First-principles data

HSE06 on r²SCAN+rVV10 geometries gives (La,Si):ZrO2, tetragonal P42/nmc, 12.5% La plus 6.25% Si cation-site substitution with compensating vacancies on 3.12% of O sites (0 GPa, Zr26La4Si2O62 quasirandom supercell, single configuration) (remark: the same calculation in r2SCAN+rVV10 missed its lab check; the polar phase is strongly distorted; the tetragonal cell is distorted, and is tetragonal only on average) a relative energy with respect to the ferroelectric Pca2_1 phase of -61.4 meV per formula unit.
PBEsol on r²SCAN geometries gives Mo on Cu's site in amorphous Cu50Zr50 (mean over sites) (remark: not checked against measurements; a learned potential made the glass) a ΔE_sub, reference: bulk Mo, bulk Cu of 0.85 eV.
B2GP-PLYP-D3(BJ)//ωB97X-D3(BJ) predicts that the gas-phase dissociative ionization e⁻ + SiMe2(OSiMe3)2 → (CH3)3SiOSi(CH3)OSi(CH3)3 + CH3⁺ + 2 e⁻ (parent molecule: octamethyltrisiloxane) (remark: not checked against measurements) has a thermochemical threshold Eth(0 K) of 13.75 eV.
LAK on r²SCAN geometries predicts that an H atom (of a hydroxyl; nearest O at 0.982 and 1.95 Å; its O has Zn at 2.02 Å (which has 4 O), Zn at 2.09 Å (4 O), In at 2.27 Å (5 O)) at an O vacancy holding two H (charge +2; as one H on metal and a hydroxyl; the missing O was bonded to 1 In and 3 Zn; nearest metals Zn at 1.9 Å, Zn at 2.0 Å, Zn at 2.4 Å, In at 2.6 Å and Ga at 3.1 Å) in amorphous indium gallium zinc oxide with an atomic ratio of In:Ga:Zn = 1:1:4 (remark: such values missed their lab check, which had only other elements; a learned potential made the glass) has a nuclear quadrupole coupling constant C_Q of ²H of 0.245 MHz and an electric-field-gradient (EFG) asymmetry η of 0.03.
DFT-r2SCAN gives the antiphase domain boundary on (110) in In1 P1 in No. 216 (after a lateral shift from the ideal structure) an excess volume per unit fault area, ΔV/A of 0.01 angstrom.
DFT-r2SCAN predicts that an O atom (bonded to 2 In and 2 Zn; 3.96 Å from the defect) at interstitial H (charge +1; as a hydroxyl; nearest metals Zn at 2.2 Å, Zn at 2.4 Å, Zn at 2.5 Å, Ga at 2.5 Å and In at 2.7 Å) in amorphous indium gallium zinc oxide with an atomic ratio of In:Ga:Zn = 1:1:2 (remark: such values missed their lab check; a learned potential made the glass) has a ¹⁷O quadrupolar coupling constant C_Q of -2.78 MHz and an electric-field-gradient (EFG) asymmetry η of 0.50.
DFT-HSE06 predicts that a H interstitial in wurtzite ZnO in No. 186 (most stable configuration of each charge state) (remark: not checked against measurements) has a minimum eigenvalue of the elastic dipole tensor P(q = +1), electron chemical potential at the VBM (positive for a defect that expands the host) of 8.2 eV, a median eigenvalue of Pij for q = +1 and EF = Ev (positive = lattice expansion) of 8.5 eV and a P1 in the +1 charge state for EF = Ev (elastic dipole principal values ordered P1 ≥ P2 ≥ P3, positive for dilatation of the crystal) of 8.5 eV.
RPBE//rev-vdW-DF2 predicts that CHC(C)O* → CCO* + CH* on Rh(211) precovered with 16.9 O atoms/nm² (cell cross-section 1.07 nm^2) (remark: the layer has a lower arrangement that the search missed; the surface itself rearranges; the layer rearranges into a higher form than its reference, and a lower one may exist; may include a further rebuilding of the surface; the layer is metastable) has a change in transition-state energy from the clean surface, with both energies relative to the gas of 2.67 eV.
RPBE predicts that Al segregant at the Ta-terminated Mo(110)/WC-type TaN(0001) coincidence interface (area per solute 1.05 nm², supercell with 15:14 surface cells, rotation angle 0.4°, in-plane strains in TaN of 1.4% and -0.7%) (remark: the same calculation in r2SCAN missed its lab check; an idealized interface, with no sites tried inside the TaN) has a change in ideal work of separation per segregant atom, Rice-Wang thermodynamic model, segregant on the Mo fracture surface (negative if embrittling) of -0.60 eV.
HSE06 ΔSCF on r²SCAN geometries gives a random atom in amorphous InGaZnO4 with a low mass density of 5.24 g cm⁻³ (pristine) (remark: not checked against measurements; a learned potential made the glass) a chemical shift of the O 1s binding energy with respect to its average in the defect-free film, averaged over the 4 O atoms bound to 1 Ga and 2 Zn of -0.07 eV, a chemical shift of the O 1s binding energy with respect to its average in the defect-free film, averaged over the 3 O atoms bound to 2 In and 1 Ga of -0.04 eV, a chemical shift of the O 1s binding energy with respect to its average in the defect-free film, averaged over the 7 O atoms bound to 2 In and 2 Zn of -0.24 eV, a chemical shift of the O 1s binding energy with respect to its average in the defect-free film, averaged over the 6 O atoms bound to 1 In and 2 Ga of 0.31 eV, an O 1s core-level shift (CLS) averaged over the 13 sites with 1 In, 1 Ga and 1 Zn as bonded neighbours, referenced to the mean O binding energy in the defect-free film of -0.15 eV and an O 1s core-level shift (CLS) averaged over the 3 sites with 1 In, 1 Ga and 2 Zn as bonded neighbours, referenced to the mean O binding energy in the defect-free film of 0.21 eV.
rev-vdW-DF2 predicts that CH3CH(C)NC(CH3)NCH(CH)CH3_ads on cobalt (0001) has a d_min(C–Co), adsorbate C to surface Co of 1.81 angstrom, a d_min(N–Co), adsorbate N to surface Co of 1.95 angstrom, a maximum C-C bond length within the adsorbate of 1.54 angstrom, a longest C–N bond in the adsorbed species of 1.48 angstrom and an internal C-H bond length of the adsorbate of 1.15 angstrom.
r²SCAN+rVV10 predicts that the reaction Cl* + H* → HCl(g) (recombinative desorption) at the two atoms of one dimer (C-Cl and C-H) on otherwise H-covered diamond(001)-2×1 (periodic surface cell, 1.01 nm²) (remark: not checked against measurements) has an energy of reaction to the separated products of 3.23 eV.
ωB97M-V//r²SCAN+rVV10 gives the reaction Zr* + 4 F* + HNMe2(g) → Zr vacancy + ZrF3(NMe2)(g) + HF(g) at a top Zr atom (originally bonded to 6 F) on β-ZrF4(100) (1.54 nm² cell) (remark: r2SCAN+rVV10 missed its lab check on which materials etch) an overall energy of reaction per atom etched of 4.64 eV.
r²SCAN+rVV10 with HSE06 band edges predicts that a substitutional Ge impurity at the Al site in ordered In0.75Al0.25As in No. 215 (ordered compound, μi set to the pure elements) (remark: not checked against measurements) has a formation energy with the Fermi level at midgap of 1.25 eV and a most stable charge state with the Fermi level at midgap of 1 e.
PBE0-D3(BJ) gives the gas-phase reaction W(NMe2)5 → W(NMe2)4 + NMe2 a r(W-N), leaving ligand, reactant geometry of 2.019 angstrom, a total Wiberg-Mayer bond order to the dissociating ligand of 0.85, a relaxed force constant (1/compliance constant) of the scissile bond of 234 N/m, a q_Bader(leaving ligand) in the reactant of -0.50 e and a non-ZPE-corrected dissociation energy to fragments in their unrelaxed geometries of 353 kJ/mol.
DFT-r2SCAN predicts that In-substituted wurtzite GaN (25% cation-site substitution) (stress-free, Ga36In12N48 SQS supercell, one configuration, monodomain) (remark: not checked against measurements) has an e33 of 0.88 C/m2, an e31 of -0.47 C/m2, an e15 of -0.32 C/m2 and a substrate-clamped piezoelectric coefficient (e31,f) of -0.72 C/m2.
ωB97X-D3(BJ) predicts that gaseous PhCF3 (name: trifluoromethylbenzene) has a zero-point energy correction of 2.907 eV.
CCSD(T)//ωB97X-D3(BJ) gives the gas-phase dissociation Ga(OEt) → Ga + OEt (remark: not checked against measurements; a structure keeps a stray imaginary mode) a dissociation energy at 0 K of 4.14 eV.
HSE06-D3(BJ)//r²SCAN+rVV10 predicts that the reaction N-H* + Hf(MeCp)2Me2 → N-Hf(MeCp)2Me* + CH4 (Hf(MeCp)2Me2 = dimethylbis(methylcyclopentadienyl)hafnium) at a full inhibitor layer of acetic acid (bound by AcOH + NH2* → C2H3O2* + NH3; 4.3 per nm²) on NH2/NH-terminated amorphous Si3N4 (4.3 NH2/nm², 4.3 NH/nm²) (simulation cell cross-section 1.16 nm²) (remark: not checked against measurements; a spectator ligand has slipped on or left its metal; its edge-sharing tetrahedra may be unusually reactive; one patch of a glass that a learned potential made; the slab has a lower form) has a reaction energy from the separated reactants to the adsorbed products of 0.47 eV and an E(separated products) − E(separated reactants) of 0.18 eV.
one-shot HSE06 on r²SCAN+rVV10 orbitals and geometries gives a free-standing (001) slab of polar orthorhombic (Pca21) ZrO2 with 6 cation layers ([001] polar axis, two-sided NH3 adsorption, 1 per side per 27 Å² cell, sides defined by the as-cut polarization) (remark: not checked against measurements; the film left that phase as it relaxed, and what it became depends on the search; sensitive to the arrangement of H; the k-mesh can miss a band edge) an IE (positive polar face) of 6.22 eV, a VBM depth below the vacuum level of the negative polar face of 6.22 eV, an EA (positive polar face) of 1.15 eV, an E_vac − E_CBM at the negative polar face of 1.15 eV and a theoretical band gap Eg (counting any surface states) of 5.08 eV.
rev-vdW-DF2 gives the bond-breaking step that turns adsorbed C2H6 into adsorbed C2H5 plus hydrogen adatom on Al/Ir-terminated IrAl(110) (remark: not checked against measurements) a ΔEr (each adsorbed species calculated separately) of -0.08 eV.
r²SCAN + T-matrix and Boltzmann transport predicts that a substitutional Be impurity at the In site in cubic InAs in No. 216 (defect charge -1, concentration 1e20 cm⁻³, carrier-phonon scattering not included) (remark: this method missed its lab check on dopants that give free carriers; the defect's scattering is probably a little low; the host's gap nearly or wholly closes in this functional) has a κL at 200 K of 24.0 W/(m·K), a κL at 400 K of 12.7 W/(m·K) and a κL at 600 K of 8.25 W/(m·K).
ωB97M-V/SMD//B3LYP-D4 predicts that the reaction of HCl with SiF(OH)2(OSiH3) in water to give SiH3(OH) and SiFCl(OH)2 (purely implicit solvation in pure water, undissociated molecules at 1 M) (remark: checked against only a few measurements) has a ΔG_rxn at 25 °C of 20.2 kJ/mol and a ΔE_elec of reaction of 20.5 kJ/mol.
ωB97X-D3(BJ) predicts that the product complex of the gas-phase ligand exchange Cu(dmap)2 + AlH3 → CuH(dmap) + AlH2(dmap) (doublet; dmap: 1-dimethylamino-2-propoxide) has a d(Al–O) for the bond formed by the reaction of 1.78 angstrom and an aluminum-oxygen bond order from Mayer analysis for the bond that the reaction forms of 1.27.
DFT-r2SCAN gives interstitial H in amorphous In-Ga-Zn oxide (In:Ga:Zn = 3:2:1) (charge +1, as a hydroxyl whose O is bonded to Ga at 1.97 Å, Zn at 2.13 Å, In at 2.28 Å, with the next O 1.62 Å from H) (remark: a learned potential made the glass; this method's wavenumbers just missed their lab check) a harmonic O-H stretching frequency of 2942 1/cm, an O-H bond length of 1.003 angstrom and a Bader charge on H of 0.62 e.
r²SCAN+rVV10 gives a freestanding (110)-oriented tetragonal HfO2 (P42/nmc) thin film with a thickness of 6 cation layers (indexed using lattice parameters 3.6, 3.6 and 5.2 Å, applied biaxial strain of -3%, nothing adsorbed) (remark: not checked against measurements; it may have no barrier to the lower form; only metastable) an in-plane surface stress τ in the direction of the 4.89 Å cell vector (positive in tension) of 5.82 N/m, a transverse surface stress (90° to the 4.89 Å cell axis, tensile > 0) of 6.88 N/m and a magnitude of the surface shear stress along the 4.89 Å cell edge of 0.04 N/m.
transition-state theory on ωB97M(2)//PBE0-D3(BJ) predicts that the gas-phase reaction Ti(OiPr)4 + SiH4 → TiH(OiPr)3 + SiH3(OiPr) (remark: not checked against measurements; the saddle lies below the separated products; a lower saddle may have been missed) has a lg(k′/s⁻¹) at 200 °C and 100 Pa coreactant partial pressure, pseudo-first-order of -4.3, a lg(k′/s⁻¹) at 300 °C and 100 Pa coreactant partial pressure, pseudo-first-order of -3.2 and a lg(k′/s⁻¹) at 400 °C and 100 Pa coreactant partial pressure, pseudo-first-order of -2.4.
binary-encounter-Bethe (BEB) theory on Hartree-Fock orbitals with an ωB97M-V threshold gives gaseous LiH (name: lithium hydride) (remark: not checked against measurements) a total ionisation cross section σ_ion for 10 eV electrons of 0.668 Å², a total ionisation cross section σ_ion for 12 eV electrons of 1.35 Å², a total ionisation cross section σ_ion for 15 eV electrons of 2.11 Å², a total ionisation cross section σ_ion for 20 eV electrons of 2.86 Å², a total ionisation cross section σ_ion for 30 eV electrons of 3.40 Å² and a total ionisation cross section σ_ion for 50 eV electrons of 3.36 Å².
RPBE//rev-vdW-DF2 predicts that BN_ads on ruthenium (10-15) (remark: the same calculation in rev-vdW-DF2 missed its lab check) has a ΔE_form with BH3, NH3 and H2 gases as the energy reference of -1.64 eV.
HISS predicts that a-In-Ga-Zn-O (In:Ga:Zn = 10:1:1) containing an H_i defect (177-atom supercell, sample 4) (remark: a learned potential made the glass; the activation energy is too high, to judge by measurements) has a migration energy for long-range transport measured from the global-minimum site, charge state +1 of 1.60 eV.
r²SCAN+rVV10 gives the band of the symmetric C-H stretch of CH3 bonded to C (2 modes per cell) at the reacting site after the step O-H* + Hf(MeCp)2Me(OMe) → O-Hf(MeCp)2(OMe)* + CH4 on hydroxylated α-Al2O3(0001), with 15.3 bridging OH per nm² (1.4 nm² cell) (remark: not checked against measurements; the product may have lower forms) an IR band intensity per simulation cell (electric field along the surface normal) of 0.9 km/mol.
RPBE//rev-vdW-DF2 gives the reaction TaI5* + AlI2* → TaI4* + AlI3* on Al-terminated Al3Ta(110) (remark: this method puts whole depositions too far uphill) a ΔEr (each adsorbed species calculated separately) of -1.46 eV.